First-principles data

m-HfO2, Au(i) defect, charge +3 by r2SCAN (remark: such values missed their lab check, which had only other elements; the frozen core may make Hf's shifts 10 to 20% too large) -> Hf 4f core-electron binding energy shift ΔCEBE referenced to defect-free bulk (initial-state model, mean of 2 atoms at a distance of 2.6 Å from the defect centre) 0.82 eV, Hf 4f core-electron binding energy shift ΔCEBE referenced to defect-free bulk (initial-state model, mean of 2 atoms at a distance of 3.0 Å from the defect centre) 0.91 eV, Hf 4f core-electron binding energy shift ΔCEBE referenced to defect-free bulk (initial-state model, mean of 2 atoms at a distance of 3.3 Å from the defect centre) 0.65 eV